DFT results

DFT-r2SCAN gives Na2MnSn3O8 in R3m a piezoelectric coefficient e33 along the direction of its maximum of 0.50 C m⁻², a maximum longitudinal piezoelectric coefficient d33 of 10.3 pC/N, a maximum shear-mode piezoelectric charge coefficient of 22.6 pC/N, a piezoelectric d coefficient for hydrostatic loading of 5.0 pC/N, an algebraically smallest principal piezoelectric strain constant under a polar-axis field of -0.9 pC/N and a maximum effective transverse piezoelectric coefficient e31,f of 0.74 C m⁻².

DFT-HSE06 predicts that LiBC in P6_3/mmc has an atomic volume of 7.5 Å3/atom.

DFT-r2SCAN gives Hf2ZrO in Cc a shear modulus of 77 GPa and an E-modulus of 198 GPa.

AFQMC on cohesion (against r²SCAN) predicts that TiSn(BO3)2 in R-3 has an AFQMC correction to the cohesive energy of -0.08 eV atom⁻¹.

DFT-r2SCAN gives a Ruddlesden-Popper Ba2RuO4(001) slab a workfunction of 1.75 eV.

evGW0 from r²SCAN predicts that GaAlN2 in P3m1 has a minimum vertical QP gap in eigenvalue-only self-consistent GW with fixed W (evGW0) of 4.88 eV.

DD-RSH-CAM with spin-orbit coupling predicts that ZnIn2SnP4 in I-42m has a calculated Eg of 1.54 eV.

DFT-r2SCAN gives Ta4NiGa in P4/mcc a shear modulus of 131 GPa and an E-modulus of 327 GPa.